We ran PBEsol on a Sn-for-C substitution in 4H-SiC in P6₃mc (polytype: 4H, site: C (hexagonal), charge: +2 e) (remark: rough, as its electronic state depends on the k-points; the force constants are rough; sensitive to a small gap between the defect's levels) and found that its Sn–Si stretching force constant for the nearest Si atom is 16.8 eV/Å² and its radial force constant kr between Sn and each of the 2nd to 4th closest neighbouring Si atoms is 10.8 eV/Å².